Calculated properties

When monoclinic lutetium scandium gold oxide (LuScAu₂O₆) [No. 10] is calculated with r²SCAN, the ⟨d⟩ from the Lu site to its 4 NNs is 2.126 Å. When monoclinic Li₂Lu₂STe₃ [No. 5] is calculated with r²SCAN, the ⟨d⟩ from the Lu site to its 4 NNs is 2.801 Å.